* ReB2-type MnB2, non-spin-polarized: GGA-PBE volumetric mass density 5.49 g/cm^3, cohesive energy 5.83 eV per atom, total DOS at the Fermi energy 0.32 per eV per atom; vs experiment: MnB2 (hexagonal, P6/mmm): density 5.34 g/cm³ (theoretical density from lattice)
* Li2SiAs2 (C2/c, No. 15): r²SCAN volumetric mass density 3.18 g/cm^3, cohesive energy 3.21 eV per atom
* U2VN3 (Immm, No. 71): r²SCAN volumetric mass density 12.12 g/cm^3, formation energy with respect to competing phases 19 meV per atom, cohesive energy 6.47 eV per atom, total DOS at the Fermi energy 0.61 per eV per atom
* YCo3Si2 (P6/mmm, No. 191): r²SCAN volumetric mass density 6.67 g/cm^3, formation energy with respect to competing phases 46 meV per atom, cohesive energy 5.19 eV per atom, total DOS at the Fermi energy 0.40 per eV per atom
* Li5Mn3P4 (Pban, No. 50): r²SCAN volumetric mass density 2.76 g/cm^3, formation energy with respect to competing phases 19 meV per atom, cohesive energy 3.33 eV per atom, total DOS at the Fermi energy 0.33 per eV per atom
* BaInO2F (P-6m2, No. 187): r²SCAN volumetric mass density 5.37 g/cm^3, formation energy with respect to competing phases 326 meV per atom, cohesive energy 4.65 eV per atom
* LiCuTe (R-3m, No. 166): rev-vdW-DF2 volumetric mass density 5.34 g/cm^3, formation energy with respect to competing phases 100 meV per atom
* CeCo2Ni3 (Cmmm, No. 65): r²SCAN volumetric mass density 8.84 g/cm^3, formation energy with respect to competing phases 31 meV per atom, cohesive energy 4.75 eV per atom, total DOS at the Fermi energy 1.07 per eV per atom